DFT results

Calculations on an O atom (bonded to 1 In, 1 Ga and 2 Zn; 3.94 Å from the defect) at interstitial H (charge -1; as a hydroxyl; nearest metals Zn at 2.6 Å, In at 2.7 Å, In at 2.7 Å, In at 2.7 Å and In at 2.9 Å) in amorphous InGaZnO4 (cooled at 270 K/ps) with HSE06 on r2SCAN geometries (remark: such values missed their lab check; a learned potential made the glass; it may ionize in a larger cell; metals trap two of the electrons, and in HSE06 such forms are almost never as stable as charge +1) yield a ¹⁷O quadrupole coupling constant (C_Q) of -2.76 MHz.